DFT results

[RPBE] Ga diffusion along the Σ5 (210)[001] symmetric tilt grain boundary in fcc Al (remark: the same calculation in r2SCAN missed its lab check; may depend on the cell's width): migration activation energy Em of interstitial(cy) Ga parallel to [1-20] = 0.60 eV